DFT results

* Ca2FeN2 (#12), neutral missing N atom, N-rich: r2SCAN meta-GGA ΔEf 2.79 eV
* Sc3AsTe3 (#11), (001)-oriented surface: RPBE (remark: on (001), O next to Sc, H to Sc and Te) RPBE activation energy for H2O dissociation from the gas phase 0.43 eV, RPBE activation energy for H2O* dissociation 0.95 eV, H2O dissociation TS energy (RPBE) 0.426 eV, E_ads(dissociated H2O, adjacent fragments, RPBE) 0.20 eV
* AgZnInSe3 (Cm), interstitial H: a hydrogen-like model (on r²SCAN+rVV10's band mass) (remark: a hydrogen-like estimate) depth of the deepest CTL from the closest band edge 0.01 eV, donor level below the CBM 0.01 eV
* AlB2-type TiB2: r2SCAN meta-GGA bulk modulus 261 GPa; vs experiment: bulk modulus 251 GPa (298 K, adiabatic)
* Ag2InGaTe2Se2 (#5): r²SCAN+rVV10, without spin-orbit coupling, at 300 K electron effective mass for density of states calculations 0.08 m_e, density of states effective mass of holes mdh 1.14 m_e
* Co6H (P-31m): r2SCAN meta-GGA maximum on-site magnetic moment 1.79 Bohr magnetons, magnetic polarization J 1.84 T, abs(P(EF)) 65 %, energy of the lowest non-ferromagnetic order relative to the ferromagnetic state 137 meV per magnetic atom
* HfSnO4 (#65): HSE06 hybrid DFT computed lowest direct bandgap 4.12 eV
* TiNi6Zn5 (#10), (001)-oriented surface: RPBE RPBE-calculated hydrogen adsorption energy ΔE_H* -0.36 eV, RPBE-calculated sulfur adsorption energy ΔE_S* -1.30 eV, RPBE adsorption energy of H relative to that of S 0.94 eV
* Y2SiO5 (#15): HSE06 hybrid DFT cell volume per atom 14.2 Å³/atom
* Nb8Mn (#139): r2SCAN meta-GGA bulk modulus 151 GPa
* Mg2CdTe3 (Cc): DD-RSH-CAM with spin-orbit coupling computed energy gap 3.01 eV
* BiSc6Se4 (#63): r²SCAN+rVV10 total magnetic moment per atom 0.00 μ_B/atom
* SrLa3Pt8 (R3m): r2SCAN meta-GGA (remark: with most of the surface rearranged) elongation ratio of the Wulff shape 1, equilibrium morphology flatness 1, dominant facet family's share of the equilibrium crystal shape (ECS) area 24 %, weighted surface energy of the Wulff shape 1.288 J/m2, 5 nm particle formation energy -0.914 eV/atom, Wadell sphericity of the Wulff polyhedron 0.98
* BiScTe3 (R3m): r²SCAN+rVV10 electron effective mass for density of states calculations 3.16 m_e, density of states effective mass of holes mdh 0.64 m_e, closest approach in energy of the next band to the lowest conduction band in the vicinity of the CBM 0.41 eV, minimum directional electron effective mass 0.94 m_e, electron effective mass in the heaviest direction 1.29 m_e, abs(Ec↑ − Ec↓) 0.00 eV
* Er2Fe3Si5 (#128): r2SCAN meta-GGA (remark: 4f moments left out; the magnetic order is undecided) maximum on-site magnetic moment 0.80 Bohr magnetons, magnetic polarization J 0.00 T, abs(P(EF)) 0.00 %, energy of the lowest non-ferromagnetic order relative to the ferromagnetic state -9 meV per magnetic atom
* Bi3Nb12VO36 (#1): r2SCAN meta-GGA D_calc 5.88 g/cm3, energy relative to competing phases 33 meV atom⁻¹, cohesive energy (E_coh) 6.32 eV/atom